Calculated properties

[PBE] HfSnS2Se2 (P3m1): electron effective mass = 0.42 m_e
[GW (G₀W₀@PBEsol)] rutile germanium(IV) oxide (No. 136), +0.75% uniaxial strain along [001]: computed smallest direct gap = 3.565 eV [experiment: unstrained GeO2 (rutile, P42/mnm): band gap 4.68 eV]
[r²SCAN] Al₃PAsSb (No. 156): elastic constant C33 = 147.3 GPa, elastic constant C44 = 36.18 GPa, Poisson's ratio (Hill average) = 0.255, Vickers hardness (empirical estimate) = 6.277 GPa, longitudinal speed of sound in a polycrystal = 5.975 km/s, transverse speed of sound in a polycrystal = 3.426 km/s
[PBEsol] LaNiZn₂ (No. 65), +3.6% uniaxial strain along [010], other dimensions held (remark: doubtful): energy relative to the unstrained cell = 8.920 meV/atom
[r²SCAN] TiMo₇ (No. 12), -3% uniaxial strain along [001], other dimensions held (remark: doubtful): energy relative to the unstrained cell = 18.20 meV/atom
[PET-OMAD-S (machine-learned potential)] GeSn₃ (No. 10): formation energy = 0.04 eV/atom
[EAM (force field)] WMo₆ (No. 148), -3% biaxial strain in the (0001) plane: volume = 15.2 Å³/atom
[PBEsol] hafnium(IV) selenide, sheet: electron affinity = 5.04 eV